Computed values

RuNi2Al3 (P-3m1); rev-vdW-DF2 (remark: doubtful: it includes the strain energy of another functional's geometry); formation energy: -0.65 eV per atom
Ta5Al2C3 (R-3m); SevenNet-l3i5 (machine-learned potential); elastic constant C44: 83.51 GPa; Poisson's ratio (Hill average): 0.324; longitudinal speed of sound in a polycrystal: 4.992 km/s; transverse speed of sound in a polycrystal: 2.546 km/s; elastic Debye temperature: 353.5 K
rhombohedral Ir3 Sc2 Sn2 (R3m, rhombohedral); DFT-PBEsol; density of states within about 0.2 eV of the Fermi level: 0.383 states/eV per atom
C15 ZrCr₂; DFT-PBEsol (remark: without LO-TO splitting); highest zone-center phonon: 349 cm⁻¹